{"formula": "WAl3", "sg": "I4/mmm, no. 139", "xc": "DFT (PBE)", "D(E) averaged from about 0.2 eV below to about 0.2 eV above EF [states/eV per atom]": 0.678, "mean Fermi velocity ⟨vF⟩ [10⁵ m/s]": 3.998}
{"formula": "zincblende Sn0.5Ge0.5", "xc": "DFT (PBEsol)", "remark": "doubtful", "D(E) averaged from about 0.2 eV below to about 0.2 eV above EF [states/eV per atom]": 0.040}